r²SCAN+rVV10 run on methyl-terminated OSG (SiCOH) with Me/Si ≈ 0.67 (Si27C18O45H54 cell), one HCl molecule (remark: not checked against measurements; the glass is a bond-switching model) finished: solution energy at the lowest site (from the free gas, negative if bound, median over 5 cells) = -0.44 eV, solution energy at the lowest site with zero-point energy (from the free gas, negative if bound, median over 5 cells) = -0.39 eV
PBE0-D3(BJ) on r²SCAN+rVV10 geometries run on carbon-doped oxide (SiCOH) with one CH3 per Si (amorphous Si22C22O33H66 model), one H2 molecule (remark: not checked against measurements; the glass is a bond-switching model) finished: solution energy at the lowest site (from the free gas, negative if bound, median over 5 cells) = -0.12 eV
r²SCAN+rVV10 run on amorphous silicon oxyfluoride (SiOF) whose F atomic fraction is 7% (represented by Si36F8O68), one N2 molecule (remark: not checked against measurements; the glass is a bond-switching model) finished: solution energy at the lowest site (from the free gas, negative if bound, median over 5 cells) = -0.28 eV, solution energy at the lowest site with zero-point energy (from the free gas, negative if bound, median over 5 cells) = -0.25 eV
PBE0-D3(BJ) on r²SCAN+rVV10 geometries run on B- and P-doped silica glass with B:P:Si = 3:2:14 (simulated as Si28B6P4O75), one CH4 molecule (remark: not checked against measurements; the glass is a bond-switching model) finished: solution energy at the lowest site (from the free gas, negative if bound, median over 5 cells) = -0.27 eV
r²SCAN+rVV10 run on normal-density SiO2 continuous random network generated by bond switching, one CH4 molecule (remark: not checked against measurements; the glass is a bond-switching model) finished: solution energy at the lowest site (from the free gas, negative if bound, median over 5 cells) = -0.31 eV, solution energy at the lowest site with zero-point energy (from the free gas, negative if bound, median over 5 cells) = -0.26 eV
PBE0-D3(BJ) on r²SCAN+rVV10 geometries run on hydrogenated amorphous silicon (a-Si:H) containing 10% hydrogen (H12Si108 supercell), one NH3 molecule (remark: not checked against measurements; a learned potential made the glass; in some cells counted from a lower form of the glass) finished: solution energy at the lowest site (from the free gas, negative if bound, median over 5 cells) = -1.34 eV
rev-vdW-DF2 on r²SCAN+rVV10 geometries run on P-doped silica glass (PSG, atomic P/Si = 1/8, Si32P4O74 supercell), one HCl molecule (remark: not checked against measurements; the glass is a bond-switching model; for the intact gas, which may also react with the glass) finished: solution energy at the lowest site (from the free gas, negative if bound, median over 5 cells) = -0.43 eV
r²SCAN+rVV10 run on amorphous AlN, one H2 molecule (remark: not checked against measurements; a learned potential made the glass; for the intact gas, which may also react with the glass) finished: solution energy at the lowest site (from the free gas, negative if bound, median over 5 cells) = 0.58 eV, solution energy at the lowest site with zero-point energy (from the free gas, negative if bound, median over 5 cells) = 0.75 eV
r²SCAN+rVV10 run on hydrogenated amorphous carbon (a-C:H) with 36% H (modelled as C96H54), one CH4 molecule (remark: not checked against measurements; the glass is a bond-switching model) finished: solution energy at the lowest site (from the free gas, negative if bound, median over 5 cells) = -0.31 eV, solution energy at the lowest site with zero-point energy (from the free gas, negative if bound, median over 5 cells) = -0.26 eV
r²SCAN+rVV10 run on amorphous GeS2, one H2 molecule (remark: not checked against measurements; a learned potential made the glass) finished: solution energy at the lowest site (from the free gas, negative if bound, median over 5 cells) = -0.10 eV, solution energy at the lowest site with zero-point energy (from the free gas, negative if bound, median over 5 cells) = -0.05 eV
r²SCAN+rVV10 run on a-SiBCN containing 8 at.% H (Si28B24N54C8H10 cell), one CO molecule (remark: not checked against measurements; the glass is a bond-switching model; for the intact gas, which may also react with the glass; in some cells counted from a lower form of the glass) finished: solution energy at the lowest site (from the free gas, negative if bound, median over 5 cells) = -0.43 eV, solution energy at the lowest site with zero-point energy (from the free gas, negative if bound, median over 5 cells) = -0.41 eV
rev-vdW-DF2 on r²SCAN+rVV10 geometries run on a-SiOCN containing 11 at.% H (Si40O40N18C10H14 cell), one NO molecule (remark: not checked against measurements; the glass is a bond-switching model; the search can miss sites where the gas takes an electron or reacts) finished: solution energy at the lowest site (from the free gas, negative if bound, median over 5 cells) = -0.35 eV